O8ReSm3 [P21/c], (100) face / r²SCAN (remark: 4f levels left out) / ionization potential: 6.00 eV
AcNO2Th [P-3m1], (0001) face / r²SCAN+rVV10 / ionization potential: 3.99 eV
Sn(PO4)(OH)·H2O [P-1], (001) face / r²SCAN / ionization potential: 6.45 eV
AlLaO6SrTi [P4mm], (110) face / r²SCAN / ionization potential: 6.40 eV
B2O4Ra [Pnnm], (110) face / r²SCAN+rVV10 / ionization potential: 6.08 eV
CsRb2Cu3(AsO4)2 [R-3m], (0001) surface / r²SCAN / ionization potential: 4.40 eV
Al2O6PrSm [R32], (10-14) face / r²SCAN (remark: 4f levels left out) / ionization potential: 6.64 eV
O4TaV [I41md], (100) face / r²SCAN+rVV10 / ionization potential: 5.21 eV
N4NaSi6 [Cc], (010) face / r²SCAN / ionization potential: 5.20 eV
cobalt phosphosulphide [P213], (100) face, no spin / r²SCAN+rVV10 / ionization potential: 5.37 eV
manganese pyroantimonate [Fd-3m], (100) face / r²SCAN+U / ionization potential: 5.27 eV
C2O6RbSc [R-3], (0001) face / r²SCAN / ionization potential: 4.40 eV